DFT results

According to TASK, extra O atom at an interstitial site near the amorphous HfO2/amorphous InGa3Zn2O8 interface (4.1 Å deep in the a-HfO2 layer measured from interface 2, with bonds to 2 Hf and 1 O when charged 0, and to 5 Hf when charged -2) (remark: one site in one model; a metastable level in HSE06; its depth differs with its charge; the same calculation in HSE06 missed its lab check) has a (0/-1) charge transition level above the a-InGa3Zn2O8 VBM of 1.18 eV.
According to HISS, extra C atom at an interstitial site near the amorphous Al2O3/amorphous InGa3Zn2O8 interface (0.8 Å into the amorphous InGa3Zn2O8 from interface 2, bonded to 1 Ga + 2 O at charge +2, bonded to 1 Ga + 1 In + 1 O at charge 0) (remark: one site in one model; a metastable level in HSE06; the glass itself may hold the carrier; the same calculation in HSE06 missed its lab check) has a (+1/0) charge transition level above the a-InGa3Zn2O8 VBM of 3.56 eV.